NaSr3NbO6 (#167); r²SCAN; ε_∞: 3.77; phonon contribution to the static permittivity: 14.2; RI: 1.94; optical birefringence: 0.044; sub-gap reflectivity R: 0.103; optical polarizability: 18.3 Å³ per formula unit
half-Heusler ScNiSb, p-type carriers; HSE06+SOC; maximum S²σ/τ at 300 K: 7.1 ×10¹⁰ W/(m K² s); maximum S²σ/τ at 600 K: 24 ×10¹⁰ W/(m K² s); maximum S²σ/τ at 900 K: 44 ×10¹⁰ W/(m K² s)
bismuth telluride (Bi2Te3) (#160); r2SCAN+rVV10 and r2SCAN; maximum longitudinal piezoelectric stress coefficient: 0.32 C m⁻²; maximum longitudinal piezoelectric coefficient d_33*: 8.1 pC/N; maximum shear piezoelectric coefficient d: 16.0 pC/N; magnitude of the piezoelectric charge constant under hydrostatic pressure: 4.5 pC/N; maximum longitudinal piezoelectric voltage coefficient: 28.8 mV m/N; maximum thickness-mode electromechanical coupling coefficient k_t²: 0.6 %
K3Y(BO3)2 (#58); HSE06; ε_∞: 2.61; RI: 1.62; optical birefringence: 0.076; sub-gap reflectivity R: 0.055; optical polarizability: 14.7 Å³ per formula unit